DFT results

According to DFT (r2SCAN), the (0 0 1) facet of CrAl8 (I4/mmm, #139) (5.9 Å thick film) has a total magnetic moment per atom of 0.43 μ_B/atom.